DFT results

Formula  Space group  Functional  Remark  E_f [eV per atom]
In2Ga3P5  I-4m2  r2SCAN+SOC  doubtful: it includes the strain energy of another functional's geometry  -0.4
Ge3SSe2  C2/c  HSE  -  -0.1